dissociative attachment (e + WH → W⁻ + H, gas phase) was studied in CCSD(T)//ωB97X-D3(BJ) (remark: not checked against measurements), where its thermochemical reaction threshold ΔE(0 K) equals 1.71 eV.
the gas-phase ion-pair formation e⁻ + SnOI → SnI⁺ + O⁻ + e⁻ was studied in CCSD(T)//ωB97X-D3(BJ) (remark: not checked against measurements), where its thermochemical reaction threshold ΔE(0 K) equals 8.91 eV.
the gas-phase ion-pair formation e⁻ + BCl(NMe2)2 → B(NMe2)2⁺ + Cl⁻ + e⁻ was studied in PBE0-D3(BJ)//ωB97X-D3(BJ) (remark: not checked against measurements), where its thermochemical reaction threshold ΔE(0 K) equals 6.63 eV.
dissociative ionization of gaseous Sr(OH)<sub>2</sub> by electron impact to give Sr(OH) + OH⁺ + 2 e⁻ was studied in B2GP-PLYP-D3(BJ)//ωB97X-D3(BJ) (remark: not checked against measurements), where its thermochemical reaction threshold ΔE(0 K) equals 17.34 eV.
electron-impact ion-pair formation from gas-phase SiF<sub>3</sub>I giving SiF<sub>2</sub>I⁺ and F⁻ was studied in CCSD(T)//ωB97X-D3(BJ) (remark: not checked against measurements), where its thermochemical reaction threshold ΔE(0 K) equals 11.52 eV.
Within ωB97M-V//ωB97X-D3(BJ), the gas-phase dissociative ionization e⁻ + SnCl(OMe) → Sn(OMe)⁺ + Cl + 2 e⁻ (remark: not checked against measurements) is found to have a thermochemical reaction threshold ΔE(0 K) of 10.60 eV.
Within B2GP-PLYP-D3(BJ)//ωB97X-D3(BJ), the gas-phase EI fragmentation pathway GeOF<sub>2</sub> + e⁻ → GeF<sub>2</sub> + O⁺ + 2e⁻ (remark: not checked against measurements) is found to have a thermochemical reaction threshold ΔE(0 K) of 16.59 eV.
the gas-phase ion-pair process e⁻ + In(NH<sub>2</sub>)<sub>3</sub> → In(NH<sub>2</sub>)<sub>2</sub>⁺ + NH<sub>2</sub>⁻ + e⁻ was studied in ωB97M-V//ωB97X-D3(BJ) (remark: not checked against measurements), where its thermochemical reaction threshold ΔE(0 K) equals 9.04 eV.
the gas-phase EI fragmentation pathway RuOBr<sub>2</sub> + e⁻ → RuOBr + Br⁺ + 2e⁻ was studied in B2GP-PLYP-D3(BJ)//ωB97X-D3(BJ) (remark: not checked against measurements; a ground state's spin is unsure), where its thermochemical reaction threshold ΔE(0 K) equals 14.98 eV.
Within CCSD(T)//ωB97X-D3(BJ), the H-loss channel forming TaH⁻ in DEA to gaseous TaH<sub>2</sub> (remark: not checked against measurements; a ground state's spin is unsure) is found to have a thermochemical reaction threshold ΔE(0 K) of 1.89 eV.
Within PBE0-D3(BJ)//ωB97X-D3(BJ), the gas-phase dissociative electron attachment e⁻ + TaCl3(NMe2) → TaCl3⁻ + NMe2 (remark: not checked against measurements; a ground state's spin is unsure) is found to have a thermochemical reaction threshold ΔE(0 K) of 2.38 eV.
Within CCSD(T)//ωB97X-D3(BJ), the gas-phase ion-pair formation e⁻ + tBuF → CH3CF(CH2)CH3⁺ (rearranged) + H⁻ + e⁻ (parent molecule: tert-butyl fluoride) (remark: not checked against measurements) is found to have a thermochemical reaction threshold ΔE(0 K) of 10.69 eV.
the gas-phase dissociative electron attachment e⁻ + MoO(OEt) → Mo(OEt) + O⁻ was studied in CCSD(T)//ωB97X-D3(BJ) (remark: not checked against measurements; some of this molecule's thresholds have a large triples correction), where its thermochemical reaction threshold ΔE(0 K) equals 5.51 eV.
the gas-phase dissociative ionization e⁻ + Ru(EtCp)(CO) → Ru(EtCp) + CO⁺ + 2 e⁻ was studied in ωB97M-V//ωB97X-D3(BJ) (remark: not checked against measurements), where its thermochemical reaction threshold ΔE(0 K) equals 16.43 eV.
Within ωB97M-V//ωB97X-D3(BJ), the gas-phase ion-pair formation e⁻ + PMe2(NCO) → PMe2⁺ + NCO⁻ + e⁻ (remark: not checked against measurements) is found to have a thermochemical reaction threshold ΔE(0 K) of 8.19 eV.
Within CCSD(T)//ωB97X-D3(BJ), the Cl-loss channel forming AlCl⁻ in DEA to gaseous AlCl<sub>2</sub> (remark: not checked against measurements) is found to have a thermochemical reaction threshold ΔE(0 K) of 2.81 eV.
dissociative electron attachment to gas-phase RuI<sub>3</sub> yielding I⁻ and RuI<sub>2</sub> was studied in ωB97M-V//ωB97X-D3(BJ) (remark: not checked against measurements), where its thermochemical reaction threshold ΔE(0 K) equals -1.57 eV.
the gas-phase dissociative electron attachment e⁻ + WCp(CO)2(NO) → W(CO)2(NO) + Cp⁻ was studied in r2SCAN-D4//ωB97X-D3(BJ) (remark: not checked against measurements), where its thermochemical reaction threshold ΔE(0 K) equals 3.78 eV.
Within ωB97M-V//ωB97X-D3(BJ), the AsH<sub>3</sub>-loss channel in gas-phase electron ionization of SnH<sub>2</sub>(AsH<sub>3</sub>) yielding 2 electrons and SnH<sub>2</sub>⁺ as loosely associated fragments (remark: not checked against measurements) is found to have a thermochemical reaction threshold ΔE(0 K) of 8.17 eV.
the GaFCl⁺ + Cl + 2e⁻ channel in electron ionization of gaseous GaFCl<sub>2</sub> was studied in r2SCAN-D4//ωB97X-D3(BJ) (remark: not checked against measurements), where its thermochemical reaction threshold ΔE(0 K) equals 12.84 eV.
Within B2GP-PLYP-D3(BJ)//ωB97X-D3(BJ), the gas-phase dissociative ionization e⁻ + GeH(SiH3) → GeH + SiH3⁺ + 2 e⁻ (remark: not checked against measurements) is found to have a thermochemical reaction threshold ΔE(0 K) of 10.43 eV.
the gas-phase EI fragmentation pathway InH(NH<sub>3</sub>) + e⁻ → In(NH<sub>3</sub>) + H⁺ + 2e⁻ was studied in B2GP-PLYP-D3(BJ)//ωB97X-D3(BJ) (remark: not checked against measurements), where its thermochemical reaction threshold ΔE(0 K) equals 16.04 eV.
the gas-phase dissociative ionization e⁻ + Sb(vinyl)2 → Sb(vinyl)⁺ + C2H3 + 2 e⁻ was studied in B2GP-PLYP-D3(BJ)//ωB97X-D3(BJ) (remark: not checked against measurements), where its thermochemical reaction threshold ΔE(0 K) equals 10.45 eV.
Within ωB97M-V//ωB97X-D3(BJ), the gas-phase dissociative ionization e⁻ + MoCl(OMe) → Mo(OMe)⁺ + Cl + 2 e⁻ (remark: not checked against measurements) is found to have a thermochemical reaction threshold ΔE(0 K) of 11.45 eV.